According to HSE06@PBE, Cs$_{6}$OCl$_{4}$ (space group R$\bar{3}$c, rhombohedral) has a calculated smallest valence-to-conduction band gap at the same k-point of 3.340 eV.
According to HSE06+D3(BJ), CuP$_{2}$ (space group P2$_{1}$/c, monoclinic) has a calculated smallest valence-to-conduction band gap at the same k-point of 1.541 eV.
According to HSE06@PBE, Ba$_{4}$PdO$_{6}$ (space group R$\bar{3}$c, rhombohedral) (+2.4% (10$\bar{1}$0) biaxial strain) has a calculated smallest valence-to-conduction band gap at the same k-point of 2.879 eV.
According to GW (G₀W₀@PBE), rock-salt KI has a calculated smallest valence-to-conduction band gap at the same k-point of 5.987 eV. In the lab, KI (Fm-3m) shows a band gap of 6.2 eV (B1 (NaCl-type)).